Simulation summary

HgCaF4 (P4/mmm, no. 123) by HSE06 (remark: doubtful: it includes the strain energy of another functional's geometry) => energy of mixing from CaF2 and HgF2 in the Fm-3m structure -0.085 meV/atom